| Crystal | Symmetry | Method | Volume-specific absorption cross-section σ_abs/V of a small sphere in H₂O (400–700 nm) [μm²/μm³] | Volume-specific absorption cross-section σ_abs/V of a small sphere in H₂O (700–1350 nm) [μm²/μm³] |
|---|---|---|---|---|
| Zr₂SnGeTe₂ | P4̄m2 | r2SCAN | 9.7 | 3.5 |
| HfRhAu | I4mm | r2SCAN | 8.0 | 8.0 |
| Zr₅Pb₃Si | P6₃/mcm | r2SCAN | 13 | 4.6 |
| Nb₄GaSb₂ | I4/mcm | r2SCAN | 12 | 4.0 |
| LiMgPtSb | F4̄3m | r2SCAN | 10 | 4.7 |
| La₈SiAs₃Te₄ | R3̄m | r2SCAN+rVV10 | 9.8 | 12 |
| Ni₂InSi | P6₃/mmc | r2SCAN | 19 | 6.1 |
| Rh₅PtGa₄ | P4/mmm | r2SCAN | 16 | 5.6 |
| TaNiPd6 | I4/mmm | r2SCAN | 12 | 2.9 |
| Zn₃Ga₃Sn | P6₃/mmc | r2SCAN | 4.2 | 1.3 |
| Cu₅AgAl₆ | P2/m | r2SCAN | 7.7 | 3.0 |
| BaPdAgIn | R3m | r2SCAN | 37 | 6.4 |